Calculations on Cl1 Cu1 N1 (P-3m1) with r2SCAN+D3 yield an energy above competing phases of -4 meV/atom.

Calculations on F11 K4 Mn3 (P4mm) with a learned potential, harmonic, on a structure that the potential relaxed and DFT didn't yield a lowest optical phonon at Γ (negative if imaginary) by a learned potential of -44 cm⁻¹, a highest phonon at Γ without the LO shift by a learned potential of 599 cm⁻¹, a lowest phonon among the waves that double the cell (negative if imaginary) by a learned potential of -43 cm⁻¹, a most imaginary phonon (negative, or 0 if there is none) by a learned potential of -44 cm⁻¹ and a top of the phonon spectrum by a learned potential of 640 cm⁻¹.

With r2SCAN meta-GGA, we obtain for B3 C1 Lu1 (Cmmm) a density of 6.85 g/cm³, a cohesive energy of 6.49 eV/atom and a states at Fermi level of 0.22 per eV per atom.

Calculations on gadolinium dicarbide (Cmcm) with r2SCAN meta-GGA yield a volume of 12.6 Å³ per atom.

Calculations on potassium oxide (Fd-3m) with HSE06 hybrid DFT yield a calculated band gap of 1.13 eV.

Calculations on Ba3CoO5 (I4/mcm) with r2SCAN+U yield a calculated least direct gap of 0.98 eV.

Calculations on Br6 Cr1 Ru1 (R3) with r2SCAN+U+rVV10 yield a density of 4.97 g/cm³.

Calculations on Co3 Ni1 V1 (Cm) with r2SCAN meta-GGA yield a volume of 11.1 Å³ per atom.